Calculated properties

## TiNbSi2 (space group Pmm2)
PET-OMat-S (machine-learned potential) results
formation energy from the elements: -0.4 eV per atom

## Sr2TiNbO6 (space group P4/mmm), +3% biaxial strain in (001), no Poisson relaxation
r²SCAN results
density of states within about 0.2 eV of the Fermi energy: 0.240 states/eV per atom
strain-induced change in total energy: 29.32 meV atom⁻¹
mean in-plane stress (negative in compression): 11.40 GPa

## CrNbN2 (space group P4/mmm), spins ferromagnetic
GGA-PBEsol results
density of states within about 0.4 eV of the Fermi energy: 0.466 states/eV per atom
degree of spin polarisation around EF: 2.85 %
maximum local spin moment: 2.346 μB

## Ni6ZnAlC2 (space group P4/mmm)
MACE-MPA-0 (machine-learned potential) results
minimum optical phonon frequency ω_min at the Γ point (imaginary modes negative): 59.88 cm⁻¹

## AuBSe2 (space group P3m1), -4.5% isotropic strain within the (0001) plane
GGA-PBEsol results
remark: doubtful
average band velocity magnitude at EF: 10.66 10⁵ m/s

## Ru3Ge (space group Pm-3m)
PW91 results
remark: doubtful
magnetic moment: 0.2 μ_B/atom

## rock-salt sodium fluoride, under 9 GPa
HSE results
calculated electronic band gap: 9.5 eV
expt.: NaF (Fm-3m) at ambient pressure: band gap = 11.5 eV

## lithium fluoride (LiF), under 5 GPa
GLLB-SC results
remark: doubtful
directional harmonic mean hole mass ⟨1/mh*⟩⁻¹: 2.720 m_e

## tin monotelluride (SnTe), two-dimensional crystal, uniaxial ΔL/L0 = -1.5% along the in-plane direction orthogonal to a shortest lattice vector
HSE06@PBE results
remark: doubtful: the k-points may have missed a band edge, or a crossing of bands
calculated Eg^dir: 0.873 eV

## BaSr2MgGe2O8 (space group P-3m1), -3% isotropic strain within the (0001) plane
rigid-ion Morse (force field) results
volume: 14 Å³ per atom

## ordered Mg0.25Cd0.5Hg0.25Te (space group Pm)
PET-OMat-S (machine-learned potential) results
G_VRH: 12.47 GPa
Young's modulus (Voigt–Reuss–Hill average): 33.37 GPa

## MgOsO3 (space group R-3)
GGA-PBEsol results
density: 8.525 g/cm3
average distance from each atom to its closest neighbor: 1.980 angstrom
length of lattice vector c: 15.13 angstrom
average distance from the Os site to its 6 nearest neighbors: 2.018 angstrom